First-principles data

triclinic Lu₁₇Al₆TcO₃₆ [P1]
functional: r²SCAN
volume: 12.3 Å³ per atom

hexagonal Hf₂TiN₃(0001) [P6₃/mmc], sites: 2
functional: RPA, on RPBE's structures
adsorption energy of CO in the RPA: -2.35 eV

zircon-type YAsO₄ [I4₁/amd]
functional: HSE06 with spin-orbit coupling where it matters, at 300 K
density-of-states mass of the electrons in HSE06: 0.47 mₑ

smithsonite (ZnCO3) [R-3c]
functional: HSE06
calculated band gap: 5.86 eV

monoclinic Cu₂In₂TeS₃ [C2]
functional: HSE06 with spin-orbit coupling where it matters, at 300 K
density-of-states mass of the holes in HSE06: 0.77 mₑ

Cu2HgIn2S5 [Cm]
functional: r²SCAN
shear modulus: 24 GPa
Young's modulus: 64 GPa

tetragonal ordered BeTe₀.₆Se₀.₄ [I4̄m2]
functional: r²SCAN
bulk modulus: 66 GPa

Ce2Co12P7 [P-6]
functional: r²SCAN
volume: 12.1 Å³ per atom

orthorhombic Hf₂Ti₃Ge₄ [Pnma]
functional: r2SCAN+rVV10
volume: 16.6 Å³ per atom

InSbSe [P21/m]
functional: r2SCAN+rVV10
volume: 33.4 Å³ per atom

MnSi2 [P4/mmm], (100) surface
functional: r²SCAN
surface energy: 1.90 J/m²

tetragonal IrSn₃S [P4/nmm]
functional: r2SCAN+rVV10
energy of formation: -0.28 eV per atom

Cu2Sc2O5 [Pna21]
functional: r2SCAN+U
net moment: 0.00 μB per atom

US2O9 [P-1]
functional: r2SCAN+rVV10
density: 4.49 g/cm³
energy above competing phases: -22 meV/atom
cohesive energy: 5.15 eV/atom

tetragonal Ti₂CuSb₃(0 0 1) [P4̄m2]
functional: the study of adsorption in HSE06 (starting from r2SCAN's structures)
adsorption energy of H by HSE06: -0.06 eV

hexagonal ZrAuAl(0001) [P6₃mc]
functional: r²SCAN
surface energy: 1.76 J/m²